crystal & case & theory & remark & result \\
\hline
the aqueous equilibrium [AuCl2(H2O)2]⁺ + Cl⁻ ⇌ [AuCl3(H2O)] + H2O & - & ωB97M-V/SMD//B3LYP-D4 with 12 explicit outer waters & this method missed its lab check; the method's mean absolute error on like measurements is 1.8 log units & log K for binding at 25 °C 3.2; standard Gibbs energy of reaction (ΔrG°) at 25 °C -18.0 kJ/mol \\
hydroxylated monoclinic HfO₂(1̄11) surface (2.3 terminal OH/nm², 2.3 bridging OH/nm²) & O atom (in C6H18HfN3O3; bonded to 2 O) of the adsorbed product of the step O-Hf(NMe2)3* + O3 → O-Hf(NMe2)2(NMeCH2-OOOH)* (earlier: Hf(NMe2)4 binds at O-H and loses NMe2 as HNMe2), adsorbed at an areal density of 0.76/nm² & r2SCAN on r2SCAN+rVV10 geometries & the product may have lower forms; less sure, as electrons probably drifted into a level that the hole pulls down & Bader atomic charge q(O) in the core-hole final state, hole charge counted -0.01 e; ΔN_Bader of the adsorbate (core-hole state minus ground state, overestimates charge transfer) 0.21 \\
gas-phase dissociative ionization e⁻ + SnMe3I → SnMe3⁺ + I + 2 e⁻ & - & PBE0-D3(BJ)//ωB97X-D3(BJ) & not checked against measurements & thermodynamic threshold (T = 0 K) 9.37 eV \\
decomposition of surface-bound SiF₂CH₃ to surface-bound CH₃ and SiF₂ on silicon-terminated Mo₃Si(110) & - & harmonic transition-state theory on rev-vdW-DF2 & this method missed its lab check on barriers & log10 of the forward rate coefficient in s⁻¹ at 200 °C 4.9; log10 of the forward rate coefficient in s⁻¹ at 300 °C 6.2; log10 of the forward rate coefficient in s⁻¹ at 400 °C 7.1; log₁₀(k_−1/s⁻¹), reverse step, per site with θ = 1 for each reacting adsorbate, T = 300 °C 6.8 \\
a-InGaO (In:Ga = 3:1) & In atom (bonded to 5 O; 3.69 Å from the defect) at an O vacancy holding one H (charge +1; as H on metal; the missing O was bonded to 2 In and 2 Ga; nearest metals Ga at 2.0 Å, In at 2.1 Å, Ga at 2.3 Å, In at 2.7 Å and Ga at 3.3 Å) & LAK on r2SCAN geometries & such values missed their lab check, which had only other elements; a learned potential made the glass; the sign means little, as η is near 1 & QCC C_Q for In-115 211 MHz \\
free-standing (010) slab of antipolar orthorhombic (Pbca) ZrO₂ with 5 cation layers & orientation given in the axes of a 10.1 × 5.3 × 5.1 Å cell, both faces clean & r2SCAN+rVV10 & not checked against measurements & effective coordination number in cation layer 1 from the surface, averaged over both faces 5.2; effective coordination number in cation layer 2 from the surface, averaged over both faces 6.7; effective coordination number in cation layer 3 from the surface, averaged over both faces 6.9 \\
otherwise H-saturated Si(110) & reaction Ge2H6(g) → GeH3* + GeH3* (dissociative adsorption) at two bonded surface atoms (bare Si and bare Si), 1.25 nm² simulation cell & r2SCAN+rVV10 & not checked against measurements; other bonds change too; the product isn't quite the equation's & reaction energy ΔE, separated reactants → product -1.16 eV \\
β-SiC & Ba dopant on a C site, 1×10²⁰ cm⁻³ of defects in the +4 charge state, neglecting phonon-carrier scattering & r2SCAN + T-matrix and Boltzmann transport & this method missed its lab check on dopants that give free carriers & average inverse relaxation time for phonon-defect scattering at 2 THz (mass term only) 1.8 ns⁻¹; average inverse relaxation time for phonon-defect scattering at 3 THz (mass term only) 17 ns⁻¹; average inverse relaxation time for phonon-defect scattering at 4 THz (mass term only) 170 ns⁻¹; average inverse relaxation time for phonon-defect scattering at 6 THz (mass term only) 230 ns⁻¹; average inverse relaxation time for phonon-defect scattering at 8 THz (mass term only) 76 ns⁻¹; average inverse relaxation time for phonon-defect scattering at 12 THz (mass term only) 76 ns⁻¹ \\